CoPd3Ge2Si2 (Pm)
functional: SevenNet-0 (machine-learned potential)
Hill-averaged shear modulus GH: 20.10 GPa
polycrystalline Young's modulus (Hill): 57.29 GPa
highest phonon frequency at q = 0 for the cell used in the calculation: 354.4 cm⁻¹

ordered TiSi0.5Ge0.5 (P-6m2), neutral C(i), supercell size: 36 atoms
functional: TPSS
DOS near EF (about ±0.4 eV): 0.582 states/eV per atom

LuZrAu4 (C2/m)
functional: PET-MAD-S 1.6 (machine-learned potential)
cell volume per atom: 19.2 Å³/atom

In2GaAlSb4 (I-42m)
functional: PET-MAD-S 1.6 (machine-learned potential)
cell volume per atom: 32.0 Å³/atom